{"compound": "HfCl4 adsorbed on α-cristobalite SiO2(101) with 4.9 Si-CH3 per nm²", "system": "coverage 0.61 per nm², intact", "method": "RPA@PBEsol//r2SCAN+rVV10", "remark": "not checked against measurements", "adsorption energy, defined as E(adsorbate/surface) − E(surface) − E(free adsorbate) [eV]": -0.24}
{"compound": "a free-standing (211) film of 5 cation layers cut from antipolar orthorhombic (Pbca) ZrO2", "system": "indexed on a 10.1 × 5.3 × 5.1 Å cell, with 8 H2O taken up on each face per 91 Å² cell", "method": "r2SCAN+rVV10", "remark": "not checked against measurements", "avg. H2O Bader charge (at the surface, bound to 1 cation) [e]": 0.00}
{"compound": "pre-reaction complex of the gas-phase protolysis InF3 + N2H4 → In(NH2NH)F2 + HF", "system": "total electron spin 0", "method": "ωB97X-D3(BJ)", "relative entropy at 298 K and 1 bar (vs. separated reactants) [J/(mol K)]": -143.3, "Hirshfeld fragment charge (first reactant) [e]": -0.29}
{"compound": "Ir(111) + 5.2 Cl/nm² (adsorbed on the bare surface)", "system": "reaction 1/2 Cl2(g) → Cl(surface), 0.76 nm² slab cell", "method": "RPBE//r2SCAN+rVV10", "remark": "r2SCAN+rVV10 missed its lab check", "average ΔE of reaction over the coverage range from zero to the present coverage [eV]": -1.14, "average reaction energy from 3.9 per nm² to this coverage [eV]": -1.04}
{"compound": "4H-silicon carbide", "space_group": "P63mc", "system": "arsenic-vacancy pair (As_Si–V_C), 4H polytype, charge +2, spin 1/2, on the hexagonal site of C and the hexagonal site of Si, about C3v symmetry, nucleus: Si with 4 C at 1.87 to 1.90 Å, 3.15 Å from the atom with the most spin, mean of 3 alike", "method": "DD-PBE0 on HSE06 geometries", "remark": "the isotropic part lacks core polarization", "²⁹Si isotropic hyperfine coupling constant [MHz]": -10.6, "anisotropic ²⁹Si hyperfine constant b (A∥ = a + 2b) [MHz]": -1.96}
{"compound": "rhombohedral aluminum fluoride", "system": "hydrogen substitutional on fluorine (H_F)", "method": "DD-RSH-CAM", "remark": "the host's gap may be too wide", "(2+/0) charge transition level above the VBM [eV]": 7.73, "(2+/0) charge transition level below the CBM [eV]": 7.78}
{"compound": "gadolinium-doped ZrO2 in the polar Pca2_1 phase, Gd on 6.25% of cation sites with compensating V_O on 1.56% of O sites", "system": "(111) thin film, -1% epitaxial strain, one Zr30Gd2O63 SQS supercell, lowest unconstrained path found for ferroelectric switching of 32 f.u.", "method": "r2SCAN+rVV10", "remark": "4f levels left out", "V‡ per cation site [Å^3]": 34.08, "calculated energy band gap (at the transition state) [eV]": 4.3}
{"compound": "the gas-phase dissociation WF6(SMe2) → WF5(SMe2) + F", "method": "r2SCAN-D4//ωB97X-D3(BJ)", "remark": "not checked against measurements", "dissociation energy at 0 K [eV]": 4.30}
{"compound": "bare tungsten(110)", "system": "reaction [S]* + Hf(OiPr)4 → OiPr* + [S]Hf(OiPr)3* (Hf(OiPr)4 = tetraisopropoxohafnium) at a full inhibitor layer of butanethiol (bound by BuSH → C4H9* + S* + ½ H2; 2.7 per nm²), in-plane cell area 1.48 nm²", "method": "r2SCAN+rVV10", "remark": "an unconfirmed saddle", "QTAIM charge of the reacting W atom at the transition state [e]": 0.16, "QTAIM charge of the reacting S atom at the transition state [e]": -0.90, "QTAIM charge of the reacting Hf atom at the transition state [e]": 2.63, "QTAIM charge of the reacting O atom at the transition state [e]": -1.23}
{"compound": "bare ruthenium(0001)", "system": "reaction C4H10O3P* + H2 → BuPO3H2 + H* at a full inhibitor layer of butylphosphonic acid (bound by BuPO3H2 → PC4H10O3* + ½ H2; 5.7 per nm²), in-plane cell area 1.57 nm²", "method": "RPBE//r2SCAN+rVV10", "remark": "r2SCAN+rVV10 missed its lab check on layers' densities and losses", "apparent barrier (transition state vs. separated reactants) [eV]": 1.16, "ΔE, separated reactants → adsorbed products [eV]": 0.87, "overall energy change from isolated reactants to isolated products (with annealing of the surface) [eV]": -2.47}
{"compound": "gas-phase dissociation MoCl2(NCMe)⁻ → MoCl(NCMe)⁻ + Cl", "system": "NCMe: acetonitrile", "method": "ωB97M-V//ωB97X-D3(BJ)", "remark": "not checked against measurements; a ground state's spin is unsure; spin-contaminated", "dissociation energy at 0 K [eV]": 5.30}
{"compound": "Al2O3 on GaN(0001)", "system": "N atom (bonded to 3 Ga at 1.91 to 2.00 Å and 1 Al at 1.92 Å; 2.4 Å from the defect's centre; 0.7 Å into the GaN from the interface at the N face (000-1) of GaN) at interstitial H (charge -1; 2.2 Å into the GaN from the interface at the N face (000-1) of GaN) in a stack", "method": "r2SCAN ΔSCF on HSE06 geometries", "remark": "atoms' shifts narrowly missed their lab check; one small model of the interface; the glass has partly ordered", "shift in the nitrogen 1s core-electron binding energy from its mean inside the pristine GaN [eV]": -0.83}
{"compound": "amorphous InGaZnO4 of low density (4.75 g/cm³)", "system": "Ga atom (neighbours O at 1.82, 1.85, 1.88 and 1.96 Å; nearest metal In at 2.94 Å; 2.52 Å from the defect) at interstitial H (charge +1; as a hydroxyl; nearest metals Zn at 2.4 Å, Ga at 2.5 Å, Ga at 2.6 Å, In at 2.8 Å and In at 3.0 Å)", "method": "HSE06 ΔSCF on r2SCAN geometries", "remark": "not checked against measurements; a learned potential made the glass; includes a lasting rearrangement of the glass; without the cell's charged background, about 0.2 eV higher per unit of positive charge", "ΔBE(Ga 2p) relative to the Ga mean in the defect-free film [eV]": 1.01}
{"compound": "barium-doped HfO2 in the polar Pca2_1 phase, Ba on 3.12% of cation sites with compensating V_O on 1.56% of O sites", "system": "ε_biax = +3%, (111) film, one Hf31BaO63 SQS, monodomain, axes: 1 long, 3 along P (P = 0 in fluorite)", "method": "r2SCAN", "remark": "not checked against measurements; functionals disagree widely", "piezoelectric charge constant d33,f of a clamped film, perpendicular to the film plane [pm/V]": -4.10}
{"compound": "3R-MoS2", "space_group": "R3m", "system": "Cl on S's site, on the 3a site with 3 Mo neighbours at a mean 2.40 Å", "method": "DD-RSH-CAM", "remark": "this method missed its lab check", "q_max (stable charge states) [e]": 1}
{"compound": "fluorinated bixbyite In2O3(111), with 3.4 F per nm²", "system": "reaction InBr* + F* + HBr(g) → InBr2* + HF(g) at a top In atom (originally bonded to 3 O and 3 F), 1.78 nm² cell", "method": "RPBE//r2SCAN+rVV10", "remark": "not checked against measurements; a state may be metastable", "reaction energy of ligand uptake [eV]": -0.19}
{"compound": "gaseous Mo(dmae)", "system": "name: (2-dimethylaminoethoxo)molybdenum", "method": "PBE0-D3(BJ)//ωB97X-D3(BJ)", "remark": "not checked against measurements; a ground state's spin is unsure", "adiabatic electron affinity (anion optimises to a rearranged structure) [eV]": 0.24, "VDE of the rearranged anion [eV]": 0.62}
{"compound": "free-standing (001) slab of monoclinic (P21/c) HfO2 with 6 cation layers", "system": "2×1 cell, bare, doped with 1 Al for Hf and 1 interstitial H per 53 Å² cell, dopants in the middle layers", "method": "r2SCAN on r2SCAN+rVV10 geometries", "remark": "not checked against measurements", "solution energy (corundum and H2O consumed, monoclinic HfO2 formed) [eV per Al]": 0.859, "magnitude of the change in the vacuum-level step ΔE_vac due to doping [eV]": 0.05}
{"compound": "wurtzite GaN", "space_group": "P63mc", "system": "N on Ga's site, in its lowest form at each charge", "method": "HSE06", "remark": "not checked against measurements", "lowest eigenvalue of the elastic dipole tensor in charge state +1, with the Fermi level at the VBM (positive for lattice expansion) [eV]": -14.5, "intermediate principal component of the defect elastic dipole in charge state +1, Fermi energy at the valence-band maximum, positive for a defect that expands the host [eV]": -14.5, "maximum principal elastic dipole, charge +1, EF − E_VBM = 0 (positive for expansion) [eV]": 2.0}
{"compound": "an adlayer of cod on Si-terminated PtSi(011) (axes b < a < c)", "system": "1.58 nm² cell, cod: 1,5-cyclooctadiene", "method": "rev-vdW-DF2", "work function at an adsorbate density of 3.2 nm⁻² [eV]": 3.88, "mean Bader charge per adsorbate at 3.2 per nm² [e]": -0.84}
{"compound": "the reaction Ni(CH2CHCH2)(CH2CHCH)* → Ni(CH2CHCH2)* + CH2CHCH* on Ni/Si-terminated NiSi(111)", "method": "optB88-vdW//rev-vdW-DF2", "remark": "this method puts whole depositions too far uphill", "reaction energy with each species adsorbed separately [eV]": -0.56}
{"compound": "H2* → 2 H* on Cl-precovered Rh(111) (7.0 Cl/nm²)", "system": "slab cell with a surface area of 1.01 nm²", "method": "RPBE//rev-vdW-DF2", "activation energy from the adsorbed reactant [eV]": 0.43, "ETS − E(separately adsorbed products) [eV]": 0.63, "apparent activation barrier, referenced to the gas-phase reactant [eV]": 0.47}
{"compound": "Al–amidinate cleavage in adsorbed [MeC(NMe)2]AlCl yielding surface-bound AlCl and MeC(NMe)2 fragments on Al/Ni-terminated NiAl(110)", "system": "Me-amd: N,N'-dimethylacetamidinate", "method": "RPBE//rev-vdW-DF2", "remark": "no saddle was found on the path", "energy barrier of the proposed pathway from the adsorbed reactant [eV]": 0.82}
{"compound": "gas-phase ion-pair formation e⁻ + WF5(NHMe) → WF5⁻ + NHMe⁺ (rearranged) + e⁻", "method": "B2GP-PLYP-D3(BJ)//ωB97X-D3(BJ)", "remark": "not checked against measurements", "thermochemical threshold at 0 K [eV]": 7.11}
{"compound": "C", "space_group": "Fd-3m", "system": "I on C's site, charge +1", "method": "PBEsol (partly with r2SCAN force constants) + T-matrix", "remark": "not checked against measurements; from a small supercell, whose images affect the defect strongly; the force constants are rough", "resonance frequency for phonon scattering [THz]": 5.4}
{"compound": "H-covered Si(001)-2×1", "system": "reaction GeH2(g) + H* → GeH3* (insertion in a surface bond) at a surface Ge atom next to Ge, 2.36 nm² cell", "method": "transition-state theory on ωB97M-V//r2SCAN+rVV10 with a CCSD(T) cluster correction", "remark": "not checked against measurements", "log10 of the rate coefficient in s⁻¹ for crossing the barrier out of the adsorbed state at 400 °C": 11.1, "log10 of the rate coefficient in s⁻¹ for crossing the barrier out of the adsorbed state at 600 °C": 11.6, "log10 of the rate coefficient in s⁻¹ for crossing the barrier out of the adsorbed state at 800 °C": 11.9, "log10 of the rate coefficient in s⁻¹ for crossing the barrier out of the adsorbed state at 1000 °C": 12.1}
{"compound": "one Rh atom on free-standing graphene with a four-atom hole (one C and its three neighbours) whose 6 rim atoms each carry one H", "method": "r2SCAN+rVV10", "remark": "not checked against measurements; leaving the opening costs more", "through-plane migration barrier across the sheet from the landing site [eV]": 0.40}
{"compound": "Si-Cl bond breaking in SiCl3-Cl (etch species: OH⁻, solvent: water)", "system": "3 additional explicit water molecules, 1 M etchant, associative mechanism", "method": "LC-ωPBE-D3(BJ)/SMD//B3LYP-D4", "remark": "this method missed its lab check", "reactant-complex free energy at 25 °C, referenced to the free reactants [kJ/mol]": 33.5, "Gibbs energy of activation for TS1 measured from the separated reactants (Si-O formation and H transfer, 25 °C) [kJ/mol]": 56.2, "ΔG(INT) vs. separated reactants (adduct, 25 °C) [kJ/mol]": -83.0, "ΔG‡(TS2) with respect to the separated reactants for Si–Cl bond scission at 25 °C [kJ/mol]": -78.5, "G_rel of the product complex (25 °C, reference: infinitely separated reactants) [kJ/mol]": -117.1}
{"compound": "model 2 of the a-SiO2/a-InGaZnO4 interface with a nearby O vacancy and added N", "system": "0.5 Å from interface 1 on the amorphous InGaZnO4 side", "method": "r2SCAN", "remark": "one site in one model; includes a wider rearrangement of the stack; a lower structure may be missing; not checked against measurements", "ΔE of the passivation reaction with N2 molecules as reference, EF = midgap of a-InGaZnO4 (ΔE < 0 exothermic) [eV]": 1.98, "defect passivation energy using NH3 precursor, 3/2 H2 released, mid-gap Fermi level of amorphous InGaZnO4 (negative = energy released) [eV]": 2.97}
{"compound": "6-atom Al cluster on CH3-terminated Si(111), with one CH3 per top-layer Si atom", "system": "putative global minimum, unreacted with the surface", "method": "rev-vdW-DF2", "remark": "the same calculation in r2SCAN+rVV10 missed its lab check; may include a change of the surface itself", "adatom detachment energy (one atom, final state an isolated adatom) [eV]": 2.72}
{"compound": "single gas-phase pair of neutral Cr and Rh atoms", "system": "lowest-energy state found, with respect to the isolated atoms", "method": "scalar-relativistic CCSD(T)", "remark": "not checked against measurements", "interatomic potential at 0.7 Å [eV]": 537.9, "interatomic potential at 0.8 Å [eV]": 302.8, "interatomic potential at 0.9 Å [eV]": 176.9, "interatomic potential at 1 Å [eV]": 105.2, "interatomic potential at 1.1 Å [eV]": 62.26, "interatomic potential at 1.2 Å [eV]": 35.91}
{"compound": "Pbcn-phase HfO2 supercell with 12.5 Y and 6.25 Ge substituents per 100 cation sites and 3.12 charge-compensating vacancies per 100 O sites", "system": "stress-free, Hf26Y4Ge2O62 SQS supercell, one configuration", "method": "r2SCAN+rVV10", "CN_eff(O)": 2.8, "average bond distance of O to its bonded neighbors [Å]": 2.064}